Relaxed structures from a DFT study of interstitial Ni at the 90° Shockley partial in Ge (Fd-3m)

They can include metastable forms and reference structures, such as a clean host or a free molecule. Learned potentials proposed many of the starting structures, and made any amorphous part.

The defect in the dipole's cell (Ge576Ni, charge -1), relaxed in r2SCAN:
577
Lattice="19.6782 -19.7375 0.0104 21.9969 19.7375 -0.0297 0 0 16.0607" pbc="T T T"
Ge 20.512 -16.855 0.015
Ge 22.792 -16.017 0.012
Ge 15.742 -13.564 0.012
Ge 22.7 -13.559 0.009
Ge 18.059 -12.736 0.014
Ge 24.978 -12.691 0.006
Ge 11.011 -10.303 0.013
Ge 18.025 -10.269 0.01
Ge 24.951 -10.248 0.004
Ge 20.346 -9.45 0.009
Ge 20.374 -6.987 0.009
Ge 27.272 -6.986 -0.004
Ge 15.73 -6.159 0.002
Ge 22.698 -6.164 0.006
Ge 29.58 -6.177 0.018
Ge 8.613 -6.146 0.003
Ge 36.322 -3.796 -0.012
Ge 15.831 -3.689 0.001
Ge 22.802 -3.703 0.006
Ge 29.616 -3.727 0.029
Ge 3.829 -2.879 0.015
Ge 18.203 -2.879 0.002
Ge 25.133 -2.879 -0.002
Ge 18.519 -0.427 0.007
Ge 1.134 0.415 0.031
Ge 20.852 0.417 -0.012
Ge 35.526 2.826 0.005
Ge 21.146 2.869 -0.004
Ge 14.357 3.02 0.012
Ge 30.556 3.573 0.016
Ge 23.491 3.7 -0.005
Ge 37.83 3.707 -0.006
Ge 16.659 3.767 -0.001
Ge 30.675 6.075 0.009
Ge 16.72 6.203 0.002
Ge 23.608 6.162 -0.007
Ge 33.023 6.926 -0.013
Ge 19.026 7.007 -0.006
Ge 25.951 6.972 -0.004
Ge 25.983 9.442 -0.009
Ge 12.159 9.461 -0.015
Ge 19.047 9.455 -0.003
Ge 14.456 10.263 0.02
Ge 21.351 10.282 -0.012
Ge 28.316 10.258 0.002
Ge 21.315 12.739 -0.013
Ge 28.291 12.736 -0.013
Ge 16.719 13.508 -0.014
Ge 23.62 13.564 -0.017
Ge 23.523 16.024 -0.017
Ge 18.893 16.838 -0.016
Ge 31.916 -2.909 0.148
Ge 3.499 -0.415 0.078
Ge 7.952 0.45 0.066
Ge 14.429 12.697 0.056
Ge 13.923 0.642 0.27
Ge 32.5 -0.575 0.76
Ge 11.604 0.649 1.299
Ge 34.805 -0.616 1.763
Ge 11.043 3.002 1.836
Ge 12.197 -6.084 1.941
Ge 12.233 -3.58 1.869
Ge 24.335 0.402 1.94
Ge 8.719 7.071 1.935
Ge 17.054 -16.853 2.02
Ge 19.347 -16.015 2.023
Ge 19.239 -13.558 2.019
Ge 26.128 -13.525 1.998
Ge 14.518 -12.79 2.021
Ge 21.541 -12.732 2.015
Ge 14.509 -10.296 2.01
Ge 21.504 -10.276 2.012
Ge 28.379 -10.244 1.981
Ge 16.845 -9.46 2.02
Ge 30.692 -9.487 2
Ge 9.84 -9.442 2.021
Ge 23.806 -9.441 2.013
Ge 30.683 -7.067 2.009
Ge 16.876 -6.982 2.021
Ge 23.831 -6.99 2.012
Ge 9.844 -6.932 2.006
Ge 19.22 -6.169 2.018
Ge 26.14 -6.172 2.006
Ge 5.034 -3.69 2.027
Ge 19.324 -3.702 2.02
Ge 26.229 -3.721 2.009
Ge 35.217 -3.011 2.014
Ge 21.672 -2.876 2.01
Ge 28.538 -2.916 2.049
Ge 7.355 -2.829 2.038
Ge 14.675 -2.816 1.987
Ge 28.807 -0.46 1.981
Ge 21.963 -0.422 1.989
Ge 17.489 0.425 2.036
Ge 39.373 0.42 1.99
Ge 4.27 2.886 2.012
Ge 17.716 2.882 2.011
Ge 24.638 2.856 1.994
Ge 34.204 3.537 2.018
Ge 27.024 3.641 1.993
Ge 20.037 3.706 2.007
Ge 6.513 3.77 1.977
Ge 13.271 3.899 1.993
Ge 27.127 6.121 1.991
Ge 34.179 6.055 1.999
Ge 20.146 6.163 2.002
Ge 13.299 6.305 2.007
Ge 29.494 6.908 2.029
Ge 15.608 7.039 2.01
Ge 22.465 6.994 1.999
Ge 29.51 9.417 2.002
Ge 15.61 9.467 2.021
Ge 22.499 9.456 1.998
Ge 17.904 10.281 2.005
Ge 24.821 10.279 1.996
Ge 17.866 12.724 2.006
Ge 24.796 12.746 1.994
Ge 20.152 13.557 1.996
Ge 27.117 13.578 1.995
Ge 20.051 16.008 1.99
Ge 22.331 16.847 1.989
Ge 22.02 19.309 2.001
Ge 32.965 -6.254 2.096
Ge 15.177 -0.386 2.079
Ge 4.674 0.435 2.084
Ge 31.774 2.71 2.123
Ge 32.941 -3.824 2.153
Ge 7.087 -0.356 2.191
Ge 31.089 0.31 2.514
Ge 11.744 -0.359 3.601
Ge 11.129 -2.766 3.905
Ge 38.187 -0.437 3.944
Ge 35.781 0.357 3.854
Ge 9.889 3.856 3.858
Ge 9.875 6.279 3.918
Ge 20.518 -16.852 4.03
Ge 22.796 -16.011 4.03
Ge 15.737 -13.584 4.023
Ge 22.694 -13.561 4.023
Ge 18.055 -12.75 4.025
Ge 24.98 -12.729 4.016
Ge 11.008 -10.307 4.024
Ge 18.025 -10.283 4.022
Ge 24.94 -10.286 4.016
Ge 20.345 -9.461 4.021
Ge 27.232 -9.467 3.998
Ge 13.336 -9.431 4.009
Ge 20.375 -6.999 4.019
Ge 27.231 -7.04 4.011
Ge 13.351 -6.927 3.982
Ge 29.54 -6.307 4.015
Ge 22.693 -6.169 4.018
Ge 8.682 -6.061 4.024
Ge 15.712 -6.131 4.026
Ge 29.562 -3.902 4.032
Ge 36.334 -3.771 4.043
Ge 22.795 -3.712 4.014
Ge 15.786 -3.649 4.032
Ge 8.671 -3.538 4.016
Ge 3.8 -2.887 4.025
Ge 18.18 -2.864 4.03
Ge 25.115 -2.89 4.011
Ge 3.479 -0.423 4.032
Ge 25.338 -0.433 3.99
Ge 1.152 0.424 4.01
Ge 20.866 0.414 4.031
Ge 27.651 0.367 3.95
Ge 28.153 2.796 4.023
Ge 35.517 2.828 3.993
Ge 14.294 2.909 3.976
Ge 21.156 2.869 4.012
Ge 7.626 3.016 4.011
Ge 16.605 3.715 4.013
Ge 23.502 3.697 4.002
Ge 37.832 3.686 3.997
Ge 16.699 6.168 4.014
Ge 23.62 6.164 4
Ge 33.002 6.922 4.009
Ge 19.009 6.985 4.008
Ge 25.966 6.978 3.996
Ge 12.161 7.076 4.011
Ge 19.037 9.436 4.007
Ge 12.153 9.495 4.019
Ge 26.002 9.457 3.996
Ge 14.464 10.255 4.035
Ge 21.34 10.271 4.006
Ge 28.342 10.287 4.003
Ge 21.306 12.729 4.004
Ge 28.339 12.785 3.995
Ge 16.718 13.525 4.023
Ge 23.609 13.553 3.999
Ge 23.504 16.011 3.995
Ge 18.901 16.848 3.999
Ge 18.495 -0.411 4.083
Ge 14.035 0.448 4.058
Ge 30.601 3.554 4.117
Ge 30.65 6.066 4.065
Ge 14.444 12.678 4.068
Ge 31.792 -3.009 4.198
Ge 8.054 0.627 4.295
Ge 31.207 -0.68 4.81
Ge 10.363 0.64 5.336
Ge 28.884 -0.653 5.783
Ge 39.359 0.409 5.949
Ge 10.924 2.982 5.865
Ge 17.032 -16.865 6.039
Ge 19.332 -16.029 6.04
Ge 19.229 -13.569 6.037
Ge 26.126 -13.512 6.038
Ge 14.556 -12.745 6.029
Ge 21.532 -12.744 6.034
Ge 14.528 -10.267 6.014
Ge 21.493 -10.288 6.032
Ge 28.385 -10.259 6
Ge 23.795 -9.461 6.023
Ge 30.684 -9.461 6.036
Ge 9.838 -9.447 6.032
Ge 16.861 -9.449 6.027
Ge 16.889 -6.979 6.022
Ge 23.811 -7.014 6.027
Ge 30.678 -7.041 6.046
Ge 9.844 -6.941 6.028
Ge 19.23 -6.168 6.026
Ge 26.116 -6.211 6.02
Ge 12.192 -6.092 6.006
Ge 26.168 -3.777 6.025
Ge 5.017 -3.712 6.019
Ge 19.337 -3.707 6.024
Ge 12.219 -3.589 5.979
Ge 28.468 -3.033 6.015
Ge 21.683 -2.876 6.024
Ge 35.169 -2.926 6.03
Ge 7.319 -2.825 6.013
Ge 34.895 -0.459 5.964
Ge 21.973 -0.424 6.033
Ge 24.303 0.421 6.013
Ge 4.276 2.897 6.025
Ge 17.7 2.875 6.024
Ge 24.631 2.873 6.015
Ge 13.233 3.745 5.992
Ge 20.03 3.698 6.016
Ge 27.007 3.683 6.012
Ge 34.319 3.66 6.025
Ge 6.525 3.792 6.039
Ge 34.233 6.136 6.013
Ge 13.268 6.19 6.002
Ge 20.142 6.159 6.014
Ge 27.112 6.152 6.013
Ge 8.734 7.047 5.954
Ge 15.574 6.994 6.022
Ge 22.467 6.984 6.01
Ge 29.469 6.955 6.04
Ge 15.593 9.434 6.038
Ge 22.499 9.446 6.01
Ge 29.5 9.445 6.019
Ge 17.895 10.249 6.016
Ge 24.821 10.265 6.007
Ge 17.869 12.691 6.014
Ge 24.791 12.732 6.003
Ge 20.148 13.556 6.01
Ge 27.109 13.56 6.001
Ge 20.059 16.014 6.008
Ge 22.34 16.85 6.005
Ge 22.045 19.318 5.984
Ge 32.979 -6.273 6.091
Ge 32.954 -3.854 6.146
Ge 14.63 -2.816 6.065
Ge 6.807 -0.387 6.122
Ge 4.505 0.43 6.064
Ge 17.317 0.43 6.093
Ge 31.995 2.787 6.116
Ge 14.892 -0.347 6.197
Ge 32.623 0.382 6.46
Ge 10.229 -0.39 7.612
Ge 10.85 -2.802 7.911
Ge 27.907 0.344 7.862
Ge 36.038 0.376 7.938
Ge 9.891 3.841 7.907
Ge 20.518 -16.857 8.045
Ge 22.797 -16.018 8.042
Ge 15.738 -13.568 8.044
Ge 22.701 -13.561 8.04
Ge 18.056 -12.739 8.045
Ge 24.978 -12.694 8.037
Ge 11.009 -10.3 8.043
Ge 18.022 -10.271 8.041
Ge 24.949 -10.252 8.034
Ge 13.345 -9.456 8.024
Ge 20.344 -9.452 8.039
Ge 27.25 -9.434 8.009
Ge 13.376 -6.968 7.998
Ge 20.372 -6.989 8.039
Ge 27.267 -6.994 8.027
Ge 15.729 -6.159 8.032
Ge 22.695 -6.166 8.036
Ge 29.575 -6.193 8.049
Ge 8.613 -6.145 8.033
Ge 36.324 -3.797 8.012
Ge 8.528 -3.668 8.022
Ge 15.83 -3.689 8.032
Ge 22.797 -3.704 8.037
Ge 3.831 -2.88 8.045
Ge 18.202 -2.879 8.033
Ge 25.126 -2.88 8.029
Ge 18.517 -0.426 8.038
Ge 25.493 -0.434 7.962
Ge 38.344 -0.437 7.989
Ge 20.849 0.418 8.019
Ge 28.201 2.809 7.981
Ge 35.527 2.815 8.036
Ge 7.675 2.916 8.022
Ge 21.148 2.87 8.025
Ge 14.355 3.021 8.042
Ge 30.619 3.579 8.05
Ge 23.495 3.702 8.023
Ge 37.831 3.703 8.027
Ge 16.656 3.768 8.029
Ge 30.65 6.082 8.034
Ge 16.719 6.205 8.032
Ge 23.609 6.163 8.022
Ge 9.867 6.263 7.963
Ge 32.999 6.93 8.018
Ge 12.165 7.037 8.005
Ge 19.026 7.007 8.024
Ge 25.952 6.973 8.023
Ge 25.983 9.443 8.02
Ge 12.159 9.457 8.015
Ge 19.047 9.454 8.026
Ge 21.351 10.281 8.018
Ge 28.316 10.261 8.028
Ge 21.316 12.738 8.016
Ge 28.29 12.739 8.016
Ge 16.721 13.506 8.014
Ge 23.621 13.563 8.013
Ge 23.525 16.023 8.012
Ge 18.896 16.834 8.014
Ge 29.607 -3.748 8.059
Ge 3.501 -0.416 8.108
Ge 1.138 0.414 8.061
Ge 7.951 0.449 8.096
Ge 14.46 10.251 8.051
Ge 14.435 12.68 8.086
Ge 31.919 -2.984 8.182
Ge 13.924 0.642 8.3
Ge 32.49 -0.646 8.724
Ge 11.604 0.649 9.329
Ge 34.796 -0.632 9.775
Ge 12.233 -3.578 9.899
Ge 11.043 3.001 9.867
Ge 17.062 -16.856 10.047
Ge 19.241 -13.558 10.048
Ge 26.128 -13.527 10.028
Ge 14.509 -12.795 10.05
Ge 21.542 -12.732 10.045
Ge 14.504 -10.299 10.039
Ge 21.505 -10.276 10.042
Ge 28.378 -10.249 10.012
Ge 30.691 -9.495 10.031
Ge 23.807 -9.441 10.043
Ge 30.682 -7.077 10.04
Ge 23.831 -6.99 10.042
Ge 9.845 -6.929 10.036
Ge 19.218 -6.17 10.049
Ge 26.14 -6.171 10.035
Ge 12.197 -6.082 9.971
Ge 26.229 -3.719 10.037
Ge 35.222 -3.023 10.041
Ge 21.67 -2.876 10.042
Ge 14.675 -2.815 10.018
Ge 28.783 -0.455 9.983
Ge 21.957 -0.42 10.022
Ge 24.326 0.407 9.973
Ge 39.378 0.418 10.016
Ge 4.271 2.885 10.043
Ge 17.715 2.883 10.04
Ge 24.649 2.86 10.018
Ge 34.175 3.527 10.033
Ge 27.044 3.647 10.012
Ge 20.036 3.706 10.035
Ge 6.514 3.768 10.008
Ge 13.271 3.899 10.024
Ge 34.165 6.049 10.021
Ge 27.128 6.128 10.02
Ge 20.146 6.163 10.032
Ge 13.299 6.304 10.038
Ge 15.609 7.037 10.043
Ge 22.466 6.995 10.029
Ge 8.718 7.067 9.966
Ge 29.507 9.429 10.032
Ge 22.5 9.456 10.029
Ge 17.905 10.279 10.035
Ge 24.822 10.279 10.026
Ge 17.867 12.722 10.034
Ge 24.796 12.745 10.024
Ge 20.154 13.555 10.027
Ge 27.117 13.577 10.027
Ge 20.054 16.005 10.019
Ge 22.333 16.845 10.019
Ge 22.024 19.307 10.03
Ge 19.353 -16.016 10.051
Ge 16.842 -9.463 10.05
Ge 9.84 -9.438 10.051
Ge 16.874 -6.983 10.051
Ge 32.971 -6.287 10.129
Ge 5.034 -3.691 10.059
Ge 19.323 -3.703 10.051
Ge 28.54 -2.917 10.074
Ge 7.355 -2.829 10.069
Ge 15.177 -0.385 10.111
Ge 4.675 0.434 10.115
Ge 17.489 0.426 10.067
Ge 31.707 2.759 10.125
Ge 29.489 6.928 10.054
Ge 15.611 9.464 10.056
Ge 32.957 -3.867 10.183
Ge 7.088 -0.357 10.222
Ge 31.072 0.355 10.412
Ge 11.744 -0.359 11.632
Ge 11.129 -2.766 11.936
Ge 35.781 0.351 11.869
Ge 9.89 3.856 11.889
Ge 9.875 6.279 11.95
Ge 15.737 -13.583 12.049
Ge 24.98 -12.729 12.047
Ge 24.94 -10.286 12.046
Ge 27.231 -9.467 12.028
Ge 13.337 -9.429 12.038
Ge 20.376 -6.998 12.05
Ge 27.231 -7.041 12.04
Ge 13.351 -6.925 12.012
Ge 29.54 -6.309 12.044
Ge 22.695 -6.167 12.049
Ge 22.797 -3.71 12.044
Ge 8.671 -3.538 12.047
Ge 25.119 -2.886 12.04
Ge 25.343 -0.429 12.016
Ge 38.189 -0.44 11.966
Ge 1.152 0.423 12.041
Ge 27.657 0.377 11.972
Ge 35.513 2.826 12.002
Ge 14.295 2.91 12.007
Ge 21.157 2.87 12.038
Ge 7.626 3.015 12.042
Ge 16.605 3.714 12.044
Ge 23.503 3.698 12.026
Ge 37.83 3.685 12.013
Ge 16.699 6.167 12.047
Ge 23.62 6.164 12.031
Ge 33.003 6.925 12.037
Ge 19.009 6.985 12.039
Ge 25.966 6.979 12.026
Ge 12.161 7.075 12.043
Ge 19.037 9.437 12.038
Ge 26.002 9.458 12.028
Ge 21.34 10.271 12.037
Ge 28.342 10.287 12.039
Ge 21.306 12.728 12.035
Ge 28.339 12.785 12.029
Ge 23.609 13.553 12.03
Ge 23.504 16.01 12.026
Ge 18.905 16.846 12.027
Ge 20.519 -16.852 12.06
Ge 22.797 -16.011 12.06
Ge 22.694 -13.561 12.053
Ge 18.055 -12.75 12.053
Ge 11.009 -10.304 12.052
Ge 18.025 -10.283 12.051
Ge 20.346 -9.46 12.05
Ge 8.682 -6.06 12.056
Ge 15.712 -6.13 12.057
Ge 29.565 -3.905 12.057
Ge 36.34 -3.779 12.069
Ge 15.786 -3.649 12.063
Ge 3.8 -2.888 12.056
Ge 18.18 -2.864 12.061
Ge 3.479 -0.424 12.063
Ge 18.496 -0.411 12.115
Ge 14.035 0.448 12.089
Ge 20.867 0.415 12.066
Ge 28.144 2.809 12.06
Ge 30.577 3.596 12.141
Ge 30.643 6.091 12.091
Ge 12.153 9.493 12.051
Ge 14.465 10.252 12.072
Ge 14.446 12.675 12.11
Ge 16.721 13.519 12.052
Ge 31.797 -3.014 12.196
Ge 8.054 0.626 12.326
Ge 31.21 -0.667 12.689
Ge 10.363 0.64 13.367
Ge 28.918 -0.639 13.784
Ge 10.925 2.981 13.896
Ge 14.535 -10.257 14.042
Ge 28.386 -10.255 14.031
Ge 26.121 -6.203 14.049
Ge 12.192 -6.093 14.037
Ge 12.219 -3.59 14.009
Ge 28.484 -3.019 14.04
Ge 7.318 -2.825 14.044
Ge 34.941 -0.477 14
Ge 24.317 0.417 14.049
Ge 39.355 0.411 13.976
Ge 32.041 2.837 14.039
Ge 24.617 2.87 14.043
Ge 13.234 3.744 14.024
Ge 20.032 3.698 14.045
Ge 26.982 3.684 14.042
Ge 34.354 3.682 14.038
Ge 13.268 6.19 14.034
Ge 20.142 6.159 14.045
Ge 27.108 6.151 14.046
Ge 34.252 6.152 14.035
Ge 8.734 7.05 13.985
Ge 22.467 6.983 14.041
Ge 22.499 9.446 14.041
Ge 17.895 10.249 14.048
Ge 24.821 10.264 14.038
Ge 17.869 12.691 14.047
Ge 24.791 12.732 14.034
Ge 20.148 13.557 14.041
Ge 27.109 13.56 14.034
Ge 20.057 16.014 14.04
Ge 22.339 16.851 14.036
Ge 22.042 19.318 14.013
Ge 17.026 -16.863 14.063
Ge 19.328 -16.028 14.067
Ge 19.229 -13.568 14.066
Ge 26.126 -13.51 14.068
Ge 14.569 -12.731 14.056
Ge 21.533 -12.742 14.063
Ge 21.495 -10.285 14.061
Ge 23.798 -9.457 14.053
Ge 30.685 -9.456 14.067
Ge 9.839 -9.449 14.064
Ge 16.866 -9.443 14.056
Ge 16.892 -6.975 14.052
Ge 23.816 -7.009 14.057
Ge 30.678 -7.034 14.077
Ge 9.844 -6.942 14.059
Ge 19.233 -6.166 14.056
Ge 32.973 -6.247 14.122
Ge 26.181 -3.766 14.052
Ge 5.017 -3.712 14.051
Ge 19.34 -3.705 14.054
Ge 21.686 -2.875 14.055
Ge 35.177 -2.94 14.057
Ge 14.63 -2.816 14.096
Ge 21.983 -0.424 14.065
Ge 4.504 0.431 14.095
Ge 17.317 0.429 14.124
Ge 4.275 2.898 14.056
Ge 17.702 2.874 14.054
Ge 6.524 3.793 14.07
Ge 29.468 6.947 14.078
Ge 15.574 6.994 14.056
Ge 15.593 9.434 14.074
Ge 29.501 9.441 14.056
Ge 32.942 -3.82 14.177
Ge 6.807 -0.387 14.154
Ge 14.892 -0.347 14.228
Ge 32.675 0.412 14.257
Ge 10.228 -0.39 15.643
Ge 10.85 -2.803 15.942
Ge 27.955 0.341 15.897
Ge 9.891 3.843 15.937
Ge 27.252 -9.427 16.039
Ge 13.377 -6.968 16.029
Ge 25.524 -0.437 15.994
Ge 38.343 -0.431 16.019
Ge 36.038 0.39 15.984
Ni 31.752 1.555 16.036
Ge 28.159 2.811 16.016
Ge 9.867 6.265 15.993
Ge 12.165 7.04 16.036
Ge 13.348 -9.456 16.054
Ge 8.528 -3.669 16.053
Ge 7.676 2.917 16.052
